First-principles data

formula & case & method & remark & result \\
\hline
the gas-phase dissociative ionization e⁻ + IrMe(CO)3 → Ir(CO)3 + CH3⁺ + 2 e⁻ & - & PBE0-D3(BJ)//ωB97X-D3(BJ) & not checked against measurements & thermochemical threshold energy at 0 K 12.72 eV \\
free-standing wz-ZnO(0001) (bulk space group P6_3mc, thickness of 4 cation layers) & 2×2 cell, with 2 × (F⁻ added on the positive face and H⁺ added on the negative face) per 36 Å² cell & one-shot HSE06 on r2SCAN+rVV10 orbitals and geometries & not checked against measurements & surface energy (mean of both faces, relative to the crystal and free HF at 0 K) 0.27 J/m2; energy relative to the bulk wurtzite (P63mc) phase and free HF at 0 K 75.7 meV per cation \\
Sb substituting for Cu at the Σ5 (210)[001] symmetric tilt grain boundary in fcc Cu & one Sb atom per 0.14 nm² of boundary, pulled along its normal at 0 K with the lateral lattice held, 30-site bicrystal 3.6 Å across at its narrowest with boundaries 12 Å apart & PBEsol & not checked against measurements & change in the ideal tensile strength from the clean boundary's -29.3 % \\
gaseous Ir(O2CH)3⁺ & cation of: tris(formato)iridium & ωB97M-V//ωB97X-D3(BJ) & - & ground-state spin multiplicity 2 \\